[r²SCAN] BaCaGaGe in Amm2: Ba 5d PDOS at EF (states/eV/Ba atom) = 0.31, Ca 3d PDOS at EF (states/eV/Ca atom) = 0.31, Ga 4s PDOS at EF (states/eV/Ga atom) = 0.015, Ga 4p PDOS at EF (states/eV/Ga atom) = 0.42, Ge 4s PDOS at EF (states/eV/Ge atom) = 0.006, Ge 4p PDOS at EF (states/eV/Ge atom) = 0.20
[r2SCAN+rVV10 shifted to the HSE06 gap] NbS₄Te in P1̄: static refractive index n(0) = 3.28, high-frequency dielectric constant = 10.7, n at 589 nm = 2.89, long-wavelength Δn = 1.059, refractive-index anisotropy at 589 nm = 0.818, direct-transition absorption onset at α = 1 × 10⁴ cm⁻¹ = 1.24 eV
[r²SCAN] Cu₇S₄Tl in P4/n: effective mass of conduction electrons within the a–b plane = 0.36 m_e, effective mass of electrons along the crystallographic c axis = 0.41 m_e
[r²SCAN] Ca₁₀Ge₃Pt₇ in P6₃/mcm: optical absorption per unit volume of a small spherical particle in water between 400 and 700 nm = 24 μm²/μm³, optical absorption per unit volume of a small spherical particle in water between 700 and 1350 nm = 5.1 μm²/μm³
[r²SCAN] Nd₃Rh₄Sn₁₃ in Pm3̄n, 119Sn Mössbauer parameters: average isomer shift relative to CaSnO₃ or SnO₂ = 2.15 mm/s
[r2SCAN+rVV10] PtRb₂Te₂ in Immm: energy separation ΔE to the next valence band = 0.15 eV
[r2SCAN+rVV10] C18H26N2O10P2 in P-1: electron occupation of the 2p subshell per carbon atom = 2.8, DOS-weighted average of E − E_VBM over occupied C 2p states = -4.55 eV, electron occupation of the 1s subshell per hydrogen atom = 0.6, DOS-weighted average of E − E_VBM over occupied H 1s states = -5.43 eV, electron occupation of the 3p subshell per phosphorus atom = 1.3, DOS-weighted average of E − E_VBM over occupied P 3p states = -5.01 eV
[r2SCAN+rVV10] C₄H₂O₃ in P2₁2₁2₁: hull distance = 284 meV/atom, atomisation energy per atom = 5.43 eV atom⁻¹, density = 1.67 g cm⁻³
[r2SCAN+rVV10] Cu2CrSe4 in P-42m: nearest-neighbour Cr–Se distance = 2.26 Å, nearest-neighbour Cu–Se distance = 2.36 Å
[r2SCAN+rVV10] Ca2SiSe4 in Ama2: volume per atom = 25.6 Å³ per atom
[r²SCAN] AgNi₄Pd₅ in P4/mmm: net spin moment = 0.50 μ_B/atom
[r²SCAN] Hf3Fe2In in P4/mmm: Fe spin moment magnitude (with SOC) = 1.65 Bohr magnetons, net spin moment with SOC = 1.43 μB per formula unit
[r2SCAN+U] NiO₂Sb in R3̄m: nearest-neighbour Sb–O distance = 2.04 Å, nearest-neighbour Ni–O distance = 2.08 Å
[r²SCAN] CoRuAlGe in F-43m: G = 75.2 GPa, elastic modulus (E) = 201 GPa, Poisson's ratio σ = 0.34, density = 8.62 g cm⁻³, K = 204 GPa, universal anisotropy = 0.14
[r²SCAN] CaAuInAl in Amm2: EFG Vzz (In) = -4.03 ×10²¹ V/m², (Vxx − Vyy)/Vzz at the In site = 0.81, unsigned quadrupole coupling constant (QCC) of In = 75.3 MHz, position of the highest-frequency peak in the indium NQR spectrum = 11.9 MHz, EFG Vzz (Al) = 1.77 ×10²¹ V/m², (Vxx − Vyy)/Vzz at the Al site = 0.49
[r²SCAN] CoO₂S₂Sr₂Zn in P3m1: hull distance = 5 meV/atom, atomisation energy per atom = 4.61 eV atom⁻¹, density = 4.36 g cm⁻³
[r²SCAN] ordered Rb₀.₅Li₀.₅BCl₄ in R3̄: conduction-band effective mass = 1.80 m_e
[r²SCAN] PtAuF6 in C2/c: Au spin moment magnitude (with SOC) = 0.52 Bohr magnetons, net spin moment with SOC = 0.93 μB per formula unit
[r²SCAN] Ge₆Ir₇Y₄ in Im3̄m: electron occupation of the 4p subshell per germanium atom = 2.9, mean energy of the filled germanium 4p states measured from the Fermi level = -3.73 eV
[r²SCAN] Pb2IrF8 in C2/m: mean-field ordering temperature = 1.9 K, θCW = 1.9 K, spin wave (SW) bandwidth WSW = 2.1 meV, Dsw = 1.6 meV Å², micromagnetic exchange stiffness = 0.00 pJ/m
[HSE06] Li6NiCo(CO3)2(PO4)2 in Pm: calculated direct gap Eg^dir = 4.92 eV
[r²SCAN] Ca₈Cu₂Pd in Cm: heat of formation = -0.10 eV atom⁻¹
[r²SCAN] BeGeO₄Sr in I4̄: nearest-neighbour Be–O distance = 1.63 Å, nearest-neighbour Ge–O distance = 1.75 Å, nearest-neighbour Sr–O distance = 2.50 Å
[r²SCAN] ScZrAl in I4mm: real relative permittivity (n² − k²) at 633 nm = -1.7, ε″(633 nm) = 19
[r2SCAN+rVV10 shifted to the HSE06 gap] CeCsLiSe₃ in P2₁/m: calculated absorption onset energy minus bandgap = 0.24 eV, direct-transition absorption onset at α = 10 × 10⁴ cm⁻¹ = 2.41 eV, linear absorption coefficient (direct transitions, 589 nm) = 2.7 per μm, η_max of an ideal 0.5 μm thick solar cell (direct transitions only) = 18.9 %
[r²SCAN] EuN₅Np₄ in R3̄m: heat of formation = -1.53 eV atom⁻¹
[r²SCAN] NaNp₂PdS₄ in Cmcm: average Bader volume of Na = 10.6 Å³, average Bader volume of Pd = 19.8 Å³, average Bader volume of Np = 19.9 Å³, average Bader volume of S = 28.3 Å³
[r²SCAN] BaGaSiZn₂ in I4mm: mean imaginary dielectric constant ε₂ due to interband transitions at wavelengths of 800 to 2500 nm = 20
[r²SCAN] Ga₂Sn₂Zn in P4/mbm: Fermi-level density of states g(EF) in the presence of SOC = 0.41 per eV per atom
[r²SCAN] K₃Np₂O₉Pa in P3̄m1: effective mass of conduction electrons within the a–b plane = 12 m_e, effective mass of electrons along the crystallographic c axis = 45 m_e
[r2SCAN shifted to the HSE06 gap] AsCuSe₂ in Pna2₁: static refractive index n(0) = 3.85, high-frequency dielectric constant = 14.8, n at 589 nm = 3.67, long-wavelength Δn = 0.915, refractive-index anisotropy at 589 nm = 0.648, direct-transition absorption onset at α = 1 × 10⁴ cm⁻¹ = 0.75 eV
[r²SCAN] GeNiRh₃ in Cmcm: average Bader volume of Ni = 10.0 Å³, average Bader volume of Rh = 14.7 Å³, average Bader volume of Ge = 11.7 Å³